First-principles data

rev-vdW-DF2 run on CH3O on EtCp-precovered Rh(111) (1.9 EtCp/nm²), slab area 1.57 × 10⁻¹⁴ cm² per cell finished: net Bader charge on the adsorbate = -0.49 e, work function change on adsorption = -0.04 eV, highest harmonic wavenumber of the adsorbate = 2932 cm-1
rev-vdW-DF2 run on RuCl4 adsorbed on Ru(0001) precovered with 13.8 Al per nm², 1.02 nm² cell finished: net Bader charge on the adsorbate = -3.06 e, work function change on adsorption = 0.19 eV, highest harmonic wavenumber of the adsorbate = 277 cm-1
rev-vdW-DF2 run on SiHCl2 on Si-terminated NiSi2(111) with 1.7 preadsorbed PF3 per nm², slab area 1.15 × 10⁻¹⁴ cm² per cell (remark: an adsorbed state may be short-lived) finished: net Bader charge on the adsorbate = -0.20 e, work function change on adsorption = 0.29 eV, highest harmonic wavenumber of the adsorbate = 2133 cm-1
rev-vdW-DF2 run on CH2CHC on the (100) surface of iridium finished: net Bader charge on the adsorbate = -0.32 e, work function change on adsorption (one adsorbate per 1.19 nm²) = -0.51 eV, highest harmonic wavenumber of the adsorbate = 3108 cm-1
rev-vdW-DF2 run on H2O adsorbed on the Mo(110) surface precovered with 4.5 × 10^14 N(CH3)2/cm², slab area 1.12 × 10⁻¹⁴ cm² per cell finished: net Bader charge on the adsorbate = -0.05 e, work function change on adsorption = 0.16 eV, highest harmonic wavenumber of the adsorbate = 3715 cm-1